DFT results

We ran HSE06 hybrid DFT on O_i in a-In-Ga-O (In:Ga = 3:1) (where the defect of charge 0 is a peroxide species, each O coordinated to Ga and In, the first at 1.96 and 2.20 Å, the second at 1.88 and 2.56 Å, respectively) (remark: a learned potential made the glass; not checked against measurements, and a related check on crystals missed; a single hole may be bound too weakly; one site in one model) and found that its effective electron–electron correlation energy U is -0.79 eV.
When the etch step (*O)2SiF2 + CHF3(g) → (*O)SiF3 + *OCHF2 (CHF3 breaking the Si-O back bond) on α-quartz SiO₂(0001) with 9.7 × 10¹⁴ F atoms/cm² (A_cell = 1.44 nm²) is calculated with rev-vdW-DF2//r2SCAN+rVV10 (remark: r2SCAN+rVV10 missed its lab check on barriers), the ΔE‡ relative to the adsorbed reactants is 2.89 eV, the ΔE‡ measured from the separated reactants is 2.72 eV, the backward activation energy E_a,b is 1.40 eV and the overall reaction barrier, taken as the greatest climb from any state to one after it is 2.89 eV.
We ran r2SCAN+rVV10 on rescaled r2SCAN geometries on chlorine in an interstitial position (Clᵢ) in TiN (titanium nitride) [Fm-3m, cubic] (alternative low-energy site, Cl kicks out a host N atom and occupies its site, coordinated by 6 Ti and 10 N, 0.13 Å from the nearest ideal N position, with host N displaced off-lattice) (remark: not checked against measurements; the small cell strains the interstitial, raising its energy) and found that its ΔE without ZPE vs. the lowest-energy r2SCAN site (Cl next to 6 Ti and 6 N, host N off-lattice) is 0.11 eV.
We ran HISS on interstitial H in amorphous InGaZnO4 (cooled at 3 K/ps) (168-atom sample no. 5) (remark: a learned potential made the glass; the activation energy is too high, to judge by measurements) and found that its long-range migration enthalpy E_m from the ground-state site, q = +1 is 1.24 eV.
We ran r2SCAN meta-GGA on an O vacancy with 2 Al in place of 2 Hf beside it near the interface of monoclinic HfO2(001) on amorphous SiO2 (0.7 Å from interface 1 in m-HfO₂) (remark: one site in one model; the same calculation in HSE06 missed its lab check) and found that its (+2/0) charge transition level above the VBM of monoclinic HfO₂ is 0.48 eV and its (0/-2) charge transition level above the VBM of monoclinic HfO₂ is 4.55 eV.
We ran harmonic transition-state theory on RPBE//rev-vdW-DF2 on the reaction N2H4* → 2 NH2* on N-terminated ε-TaN(10-11) and found that its lg(k_fwd/s⁻¹) at 200 °C is 11.0, its lg(k_fwd/s⁻¹) at 300 °C is 11.5, its lg(k_fwd/s⁻¹) at 400 °C is 11.8, its log10 of the reverse rate constant in s⁻¹ at 300 °C, per site at unit coverages is -22.2 and its log10 of the fraction of gas-phase collisions with the surface that lead to reaction at 300 °C is 0.0.
When a Ru atom (bonded to 4 O, and to Ni of the surface) of intact adsorbed RuO4 on clean NiSi(010) (Pnma setting, b the shortest axis) (at a coverage of 0.89/nm²) is calculated with RPBE ΔSCF on r2SCAN+rVV10 geometries (remark: not checked against measurements; the thin slab distorts; the surface is metastable, as it has a lower form; partly dissociated, with a bond stretched by over 18%; at best metastable, as a reacted form is lower; about the mean of a spin-split line; less sure for a transition metal in a compound), the shift in Ru 3d5/2 core ionisation energy (binding energy plus adsorbate-free surface work function) relative to ruthenium attached to 4 O in RuO₄ gas is -9.64 eV.
When atomic C adsorbate/tetragonal WSi₂(112) (Si-terminated) is calculated with r2SCAN+rVV10//rev-vdW-DF2 (remark: the same calculation in rev-vdW-DF2 missed its lab check; the surface itself rearranges), the ΔE_form (ref. CH₄(g) and H₂(g)) is 2.36 eV.